Simulation summary

Q: What does optB88-vdW//rev-vdW-DF2 give for the reaction SiHCl3* → SiCl3* + H* on Si/Ti-terminated Ti5Si3(0001) (remark: the same calculation in rev-vdW-DF2 missed its lab check; the program warned about an electronic state; it probably has a faster way to split)?
A: The activation energy from the adsorbed reactant is 0.33 eV and the saddle-point energy with respect to the gaseous reactant is -2.24 eV.

Task: estimate the rev-vdW-DF2 result for the reaction Rh(EtCp)(chd)* → Rh(cyclo[C(CHCH3)CHCHCHCH])(chd)* + H* on Rh(111) precovered with 5.7 NH per nm² (1.57 nm² cell, chd: 1,3-cyclohexadiene) (remark: this method missed its lab check on clean surfaces' barriers; the barrier may be too high, as the path starts above the reactants' lowest state).
Answer: activation energy from the adsorbed reactant 1.24 eV

Q: What does rev-vdW-DF2 give for Al(CH3)3* dissociation into Al(CH3)2* and CH3* on Al-precovered Mo(321) (5.4 Al/nm²) (periodic surface cell of 1.11 square nanometres) (remark: this method missed its lab check on clean surfaces' barriers; an adsorbed state may be short-lived; it may split as it lands; the barrier may be too low, as DFT didn't follow the whole path)?
A: The activation energy from the adsorbed reactant is 0.02 eV.

Q: What does rev-vdW-DF2 give for adsorbed CH3CHCH3 → adsorbed CH3CHCH2 + adsorbed H on θ-CuAl2(101) with Al/Cu termination (remark: this method missed its lab check)?
A: The activation energy from the adsorbed reactant is 1.44 eV.

Task: estimate the RPBE//rev-vdW-DF2 result for the reaction Ti(CH3CH(CH3)O)4* → Ti(CH3CH(CH3)O)3* + CH3CH(CH3)O* on Si-terminated C54-TiSi2(111) (remark: the reactant is unbound in this method, so this means little).
Answer: activation energy from the adsorbed reactant 1.27 eV

Task: estimate the r2SCAN+rVV10//rev-vdW-DF2 result for Cl transfer from adsorbed SiBr2Cl to the Mo/Si-terminated tetragonal MoSi2(110) surface to give SiBr2* and Cl* (remark: the same calculation in rev-vdW-DF2 missed its lab check; the saddle has no imaginary mode on a rigid slab).
Answer: activation energy from the adsorbed reactant 0.34 eV

Q: What does r2SCAN+rVV10//rev-vdW-DF2 give for the surface step BH2OC(CH3)(CHC(CH3)(O))* → BHOC(CH3)(CHC(CH3)(O))* + H* on the Co(0001) surface (remark: the same calculation in rev-vdW-DF2 missed its lab check; a lower, chelated state may have been missed)?
A: The activation energy from the adsorbed reactant is 0.44 eV.

Task: estimate the r2SCAN+rVV10//rev-vdW-DF2 result for the reaction HMe-amd* → Me-amd* + H* on Co/Si-terminated CoSi2(110) (HMe-amd: N,N'-dimethylacetamidine, Me-amd: N,N'-dimethylacetamidinate) (remark: the same calculation in rev-vdW-DF2 missed its lab check).
Answer: activation energy from the adsorbed reactant 0.69 eV and saddle-point energy with respect to the gaseous reactant -1.43 eV

Task: estimate the optB88-vdW//rev-vdW-DF2 result for the reaction Ir(MeCp)(chd)* → Ir(cyclo[CH2CHCHCHCHCH])(MeCp)* + H* on Ir(211) precovered with 1.6 (MeCp) per nm² (1.82 nm² cell, chd: 1,3-cyclohexadiene) (remark: the same calculation in rev-vdW-DF2 missed its lab check on clean surfaces' barriers; an adsorbate's ring lies on the surface, and has nearly left its metal).
Answer: activation energy from the adsorbed reactant 1.04 eV

Task: estimate the rev-vdW-DF2 result for the reaction Al(CH3CH(CH2)CH3)2(hfac)* → Al(CH3CH(CH2)CH3)(hfac)* + CH3CH(CH2)CH3* on Al/Cu-terminated η2-CuAl(001) (axes b < c < a) (hfac: hexafluoroacetylacetonate) (remark: this method missed its lab check; an earlier saddle may be higher).
Answer: activation energy from the adsorbed reactant 0.13 eV and saddle-point energy with respect to the gaseous reactant -2.89 eV

Task: estimate the r2SCAN+rVV10//rev-vdW-DF2 result for the reaction Al(CH3)3* → Al(CH3)2* + CH3* on Al-terminated RuAl(100) precovered with 3.1 (Cp) per nm² (periodic surface cell of 1.61 square nanometres) (remark: the same calculation in rev-vdW-DF2 missed its lab check on clean surfaces' barriers; the barrier may be far too high, as the path may not begin at the reactant's lowest pose).
Answer: activation energy from the adsorbed reactant 1.73 eV and saddle-point energy with respect to the gaseous reactant 0.99 eV

Task: estimate the r2SCAN+rVV10//rev-vdW-DF2 result for the dissociation of adsorbed PtO(CH2CHCH2) into adsorbed Pt(CH2CHCH2) and O on Pt(111) (remark: the same calculation in rev-vdW-DF2 missed its lab check).
Answer: activation energy from the adsorbed reactant 0.02 eV

Q: What does rev-vdW-DF2 give for AlHCl2(ads) → AlHCl(ads) + Cl(ads) on Al-terminated Ni2Al3(10-11) (remark: this method missed its lab check)?
A: The activation energy from the adsorbed reactant is 0.43 eV and the saddle-point energy with respect to the gaseous reactant is -1.96 eV.

Q: What does RPBE//rev-vdW-DF2 give for the reaction SiH3Cl* → SiH2Cl* + H* on Si-terminated PtSi(011) (axes b < a < c) precovered with 3.8 CH3 per nm² (periodic surface cell of 1.58 square nanometres) (remark: the reactant is unbound in this method, so this means little)?
A: The activation energy from the adsorbed reactant is 0.17 eV.

Task: estimate the r2SCAN+rVV10//rev-vdW-DF2 result for the decomposition of SiH2Cl2* to SiH2Cl* + Cl* over Co/Si-terminated CoSi(100) in the presence of coadsorbed PF3 (4.3 nm⁻²) (periodic surface cell of 1.17 square nanometres) (remark: the same calculation in rev-vdW-DF2 missed its lab check on clean surfaces' barriers; the barrier may be too low, as DFT didn't follow the whole path; the slab's lower magnetic state isn't used).
Answer: activation energy from the adsorbed reactant 0.75 eV, Ea of the reverse step, with the products adsorbed apart as the reference 1.05 eV, saddle-point energy with respect to the gaseous reactant -0.40 eV and coverage-induced shift of the transition-state energy from its clean-surface value, both relative to the gas phase 1.02 eV

Q: What does RPBE//rev-vdW-DF2 give for hydrogen transfer to the surface (Ni(CH2CHCH2)2* → Ni(CH2CHCH2)(CH2CCH2)* + H*) on Si-terminated NiSi2(111) with an initial Si adatom density of 15.6 nm⁻² (periodic surface cell of 1.15 square nanometres) (remark: the barrier may be too low, as DFT didn't follow the whole path)?
A: The activation energy from the adsorbed reactant is 1.61 eV, the saddle-point energy with respect to the gaseous reactant is 1.07 eV and the coverage-induced shift of the transition-state energy from its clean-surface value, both relative to the gas phase is 1.18 eV.

Q: What does rev-vdW-DF2 give for the elementary step Al(CH3)2Cl2* + * → Al(CH3)Cl2* + CH3* on Al-terminated NiAl(100) (remark: this method missed its lab check; the barrier may be too low, as DFT didn't follow the whole path)?
A: The activation energy from the adsorbed reactant is 0.09 eV.

Q: What does optB88-vdW//rev-vdW-DF2 give for the reaction cyclo[CCHCHCHCHCH]* → cyclo[CCCHCHCHCH]* + H* on Ru/Si-terminated CsCl-type RuSi(110) precovered with 12.3 Si per nm² (periodic surface cell of 0.97 square nanometres) (remark: the same calculation in rev-vdW-DF2 missed its lab check on clean surfaces' barriers; the surface itself rearranges; the barrier may be too high, as the path starts above the reactants' lowest state)?
A: The activation energy from the adsorbed reactant is 1.06 eV.

Task: estimate the r2SCAN+rVV10//rev-vdW-DF2 result for the reaction Zr(CH3C(CH2)CH3)Cl3* → ZrCl3* + CH3C(CH2)CH3* on Al-terminated D023-ZrAl3(110) (remark: the same calculation in rev-vdW-DF2 missed its lab check).
Answer: activation energy from the adsorbed reactant 1.34 eV

Q: What does r2SCAN+rVV10//rev-vdW-DF2 give for iodine transfer from adsorbed HfI4 to the Si-terminated HfSi(210) surface (b < c < a setting) to form adsorbed HfI3 (remark: the same calculation in rev-vdW-DF2 missed its lab check)?
A: The activation energy from the adsorbed reactant is 0.18 eV and the saddle-point energy with respect to the gaseous reactant is -3.38 eV.

Q: What does rev-vdW-DF2 give for SiCl4* → SiCl3* + Cl* on δ-Ni2Si(100) (axes b < a < c), Ni termination, 22.9 Ni per nm² precoverage (periodic surface cell of 1.05 square nanometres) (remark: this method missed its lab check on clean surfaces' barriers; the saddle is mainly another motion than the bond's breaking; further bonds break past the saddle)?
A: The activation energy from the adsorbed reactant is 0.08 eV and the saddle-point energy with respect to the gaseous reactant is -0.83 eV.

Task: estimate the r2SCAN+rVV10//rev-vdW-DF2 result for the reaction Ru(Me-amd)2(CO)2* → Ru(Me-amd)2(CO)* + CO* on Ru(10-15) precovered with 10.6 B per nm² (1.69 nm² cell, Me-amd: N,N'-dimethylacetamidinate) (remark: the same calculation in rev-vdW-DF2 missed its lab check on clean surfaces' barriers; the surface itself rearranges; a bond is so stretched that an adsorbate may be little more than its pieces; the barrier may be far too high, as the path may not begin at the reactant's lowest pose; the saddle has no imaginary mode on a rigid slab; the search may have missed a lower arrangement of the layer).
Answer: activation energy from the adsorbed reactant 0.33 eV

Q: What does optB88-vdW//rev-vdW-DF2 give for the reaction Si(CH3)3(N(C(CH3)(NCH3))(CH3))* → Me-amd* + Si(CH3)3* on Ni(111) (Me-amd: N,N'-dimethylacetamidinate) (remark: the same calculation in rev-vdW-DF2 missed its lab check)?
A: The activation energy from the adsorbed reactant is 0.98 eV and the saddle-point energy with respect to the gaseous reactant is -0.57 eV.

Task: estimate the RPBE//rev-vdW-DF2 result for the reaction Sc(N(CH3)2)3* → Sc(N(CH3)2)2* + N(CH3)2* on Sc/Si-terminated ScSi(010) (axes c < a < b).
Answer: activation energy from the adsorbed reactant 0.82 eV and saddle-point energy with respect to the gaseous reactant -0.87 eV